Computed values

Formula  System  Theory  Remark  Result
bare (110) face of RuAl  S atom (bonded to 2 O, and to 2 Ru of the surface) of intact adsorbed SO2, coverage 1.00 per nm²  RPBE ΔSCF on r2SCAN+rVV10 geometries  not checked against measurements  shift in S 2p3/2 core ionisation energy (binding energy plus adsorbate-free surface work function) relative to sulfur attached to 2 O in SO2 gas -4.96 eV
Ru(0001) surface with a 1/4 ML p(2×2) oxygen adlayer in hcp hollow sites  S atom (bonded to 3 O and C) of intact adsorbed MeSO3H, coverage 0.99 per nm²  PBEsol ΔSCF on r2SCAN+rVV10 geometries  not checked against measurements; at best metastable, as a reacted form is lower  core-level S 2p3/2 binding-energy shift (relative to S bonded to 3 O and C in gaseous MeSO3H, after adding the adsorbate-free surface's work function) -1.27 eV
bare (110) face of NiAl  S atom (bonded to 2 C, and to Ni of the surface) of intact adsorbed thiophene, coverage 1.08 per nm²  PBEsol ΔSCF on r2SCAN+rVV10 geometries  not checked against measurements  core-level S 2p3/2 binding-energy shift (relative to S bonded to 2 C in gaseous thiophene, after adding the adsorbate-free surface's work function) -1.85 eV
α-cristobalite SiO2(101) surface with 4.9 single silanol groups per nm²  S atom (in C12H15HfS; bonded to H and Hf; accepting 2 H bonds from O) of the adsorbed product of the step O-Hf(MeCp)2(OMe)* + H2S → O-Hf(MeCp)2(SH)* + MeOH (earlier: Hf(MeCp)2Me(OMe) binds at O-H and loses Me as CH4), coverage 0.61 per nm²  HSE06 ΔSCF on r2SCAN+rVV10 geometries  not checked against measurements; the product may have lower forms  S 2p3/2 binding energy shift relative to S bonded to 2 H in gas-phase H2S -2.32 eV
bare monoclinic HfO2(-111)  S atom (in C2H5S; bonded to C, and to Hf of the surface; accepting an H bond from O) of reacted EtSH (split into C2H5S (on Hf) and H (on O)), coverage 0.76 per nm²  PBEsol ΔSCF on r2SCAN+rVV10 geometries  not checked against measurements; other products may be lower  S 2p3/2 binding energy shift vs. S bound to H and C in gaseous EtSH -2.59 eV